Calculated properties

Q: What does r2SCAN + dilute-defect thermodynamics with r2SCAN vibrations give for Zr on Al's site in Zr4Al3 (P6/mmm) (remark: not checked against measurements; uses lower magnetic states in which it wasn't relaxed)?
A: The log10 c_eq (per lattice site) at 400 °C, stoichiometric composition is -10.9, the base-10 logarithm of the equilibrium number of defects per lattice site at 400 °C in off-stoichiometric material with 0.2 at.% excess aluminum is -19.1 and the base-10 logarithm of the equilibrium number of defects per lattice site at 400 °C in off-stoichiometric material with 0.2 at.% excess zirconium is -2.7.

Task: estimate the r2SCAN + dilute-defect thermodynamics with r2SCAN vibrations result for a native Ru interstitial (Ru_{i}) in orthorhombic Ru2Si (Pnma) (Ru-Ru dumbbell on the Ru site, approximately along ⟨010⟩) (remark: not checked against measurements).
Answer: log10 c_eq (per lattice site) at 400 °C, stoichiometric composition -29.1, base-10 logarithm of the equilibrium number of defects per lattice site at 400 °C in off-stoichiometric material with 0.2 at.% excess ruthenium -27.5 and base-10 logarithm of the equilibrium number of defects per lattice site at 400 °C in off-stoichiometric material with 0.2 at.% excess silicon -30.7

Task: estimate the RPBE + dilute-defect thermodynamics with r2SCAN vibrations result for antisite Al on the Lu sublattice (Al_{Lu}) in cubic Al3Lu (Pm-3m) (remark: not checked against measurements).
Answer: log10 c_eq (per lattice site) at 400 °C, stoichiometric composition -9.8, base-10 logarithm of the equilibrium number of defects per lattice site at 400 °C in off-stoichiometric material with 0.2 at.% excess aluminum -2.8 and base-10 logarithm of the equilibrium number of defects per lattice site at 400 °C in off-stoichiometric material with 0.2 at.% excess lutetium -19.2

Q: What does PBEsol + dilute-defect thermodynamics with r2SCAN vibrations give for a Ta vacancy defect (Vac_{Ta}) in hexagonal Si2Ta (P6_222) (remark: the same calculation in r2SCAN missed its lab check on diffusion in compounds)?
A: The log10 c_eq (per lattice site) at 400 °C, stoichiometric composition is -15.5, the base-10 logarithm of the equilibrium number of defects per lattice site at 400 °C in off-stoichiometric material with 0.2 at.% excess silicon is -2.7 and the base-10 logarithm of the equilibrium number of defects per lattice site at 400 °C in off-stoichiometric material with 0.2 at.% excess tantalum is -28.6.

Task: estimate the r2SCAN + dilute-defect thermodynamics with r2SCAN vibrations result for interstitial Pt in PtAl (P213) (in an open site, not as a dumbbell, lowest such form found) (remark: not checked against measurements).
Answer: log10 c_eq (per lattice site) at 400 °C, stoichiometric composition -27.7, base-10 logarithm of the equilibrium number of defects per lattice site at 400 °C in off-stoichiometric material with 0.2 at.% excess aluminum -34.4 and base-10 logarithm of the equilibrium number of defects per lattice site at 400 °C in off-stoichiometric material with 0.2 at.% excess platinum -23.4

Task: estimate the PBEsol + dilute-defect thermodynamics with r2SCAN vibrations result for interstitial Si in NbSi2 (P6222) (in an open site, not as a dumbbell, lowest such form found) (remark: not checked against measurements).
Answer: log10 c_eq (per lattice site) at 400 °C, stoichiometric composition -24.3, base-10 logarithm of the equilibrium number of defects per lattice site at 400 °C in off-stoichiometric material with 0.2 at.% excess niobium -31.1 and base-10 logarithm of the equilibrium number of defects per lattice site at 400 °C in off-stoichiometric material with 0.2 at.% excess silicon -17.7

Q: What does r2SCAN + dilute-defect thermodynamics with r2SCAN vibrations give for Si vacancy in Ni3Si (Pm-3m) (remark: this method missed its lab check on diffusion in compounds; uses lower magnetic states in which it wasn't relaxed)?
A: The log10 c_eq (per lattice site) at 400 °C, stoichiometric composition is -15.1, the base-10 logarithm of the equilibrium number of defects per lattice site at 400 °C in off-stoichiometric material with 0.2 at.% excess nickel is -11.8 and the base-10 logarithm of the equilibrium number of defects per lattice site at 400 °C in off-stoichiometric material with 0.2 at.% excess silicon is -18.3.

Task: estimate the RPBE + dilute-defect thermodynamics with r2SCAN vibrations result for interstitial Hf in HfSi2 (Cmcm) (in an open site, not as a dumbbell, lowest such form found) (remark: not checked against measurements).
Answer: log10 c_eq (per lattice site) at 400 °C, stoichiometric composition -38.9, base-10 logarithm of the equilibrium number of defects per lattice site at 400 °C in off-stoichiometric material with 0.2 at.% excess hafnium -33.9 and base-10 logarithm of the equilibrium number of defects per lattice site at 400 °C in off-stoichiometric material with 0.2 at.% excess silicon -41.4

Task: estimate the RPBE + dilute-defect thermodynamics with r2SCAN vibrations result for antisite Al on the Zr sublattice (Al_{Zr}) in cubic AlZr3 (Pm-3m) (remark: not checked against measurements).
Answer: log10 c_eq (per lattice site) at 400 °C, stoichiometric composition -5.2, base-10 logarithm of the equilibrium number of defects per lattice site at 400 °C in off-stoichiometric material with 0.2 at.% excess aluminum -2.7 and base-10 logarithm of the equilibrium number of defects per lattice site at 400 °C in off-stoichiometric material with 0.2 at.% excess zirconium -7.6

Task: estimate the RPBE + dilute-defect thermodynamics with r2SCAN vibrations result for Si vacancy in TiSi2 (Cmcm) (site of multiplicity 4 and symmetry m2m, lowest such form found) (remark: the same calculation in r2SCAN missed its lab check on diffusion in compounds).
Answer: log10 c_eq (per lattice site) at 400 °C, stoichiometric composition -5.9, base-10 logarithm of the equilibrium number of defects per lattice site at 400 °C in off-stoichiometric material with 0.2 at.% excess silicon -7.7 and base-10 logarithm of the equilibrium number of defects per lattice site at 400 °C in off-stoichiometric material with 0.2 at.% excess titanium -2.3

Q: What does r2SCAN + dilute-defect thermodynamics with r2SCAN vibrations give for interstitial Si in ZrSi2 (Cmcm) (in an open site, not as a dumbbell, lowest such form found) (remark: not checked against measurements)?
A: The log10 c_eq (per lattice site) at 400 °C, stoichiometric composition is -19.9, the base-10 logarithm of the equilibrium number of defects per lattice site at 400 °C in off-stoichiometric material with 0.2 at.% excess silicon is -17.0 and the base-10 logarithm of the equilibrium number of defects per lattice site at 400 °C in off-stoichiometric material with 0.2 at.% excess zirconium is -25.6.

Q: What does RPBE + dilute-defect thermodynamics with r2SCAN vibrations give for antisite Si on the Ti sublattice (Si_{Ti}) in hexagonal Si3Ti5 (P6_3/mcm) (4-fold site with point symmetry 3.2) (remark: not checked against measurements)?
A: The log10 c_eq (per lattice site) at 400 °C, stoichiometric composition is -22.7, the base-10 logarithm of the equilibrium number of defects per lattice site at 400 °C in off-stoichiometric material with 0.2 at.% excess silicon is -9.7 and the base-10 logarithm of the equilibrium number of defects per lattice site at 400 °C in off-stoichiometric material with 0.2 at.% excess titanium is -30.9.